Calculated properties

## stannite-type Cu2ZnSiTe4, under biaxial strain of -1.2% in the (100) plane
r²SCAN+D3(BJ) results
calculated VBM–CBM gap: 0.46 eV
experiment: unstrained Cu2ZnSiTe4 (stannite, I-42m): band gap = 1.47 eV (300 K, direct)

## LiSc2TaO6 (space group R3, No. 146), under biaxial strain of +2.25% in the (0001) plane
MACE-MPA-0 (machine-learned potential) results
E_strained − E_unstrained: 10.39 meV/atom
mean in-plane normal stress in the tension-positive convention: 6.066 GPa